Computed values

GaAl₄AsSb₄ in R3m, (11-20) surface plane, 4.3 Å film by vdW-DF3-opt2 => EA 3.85 eV
SnZr₂MoS₈ in C2/m, point defect Zrᵢ⁰, 24-atom cell, from the pure elements by mBEEF (remark: doubtful: it includes the strain energy of another functional's geometry) => E_f -3.10 eV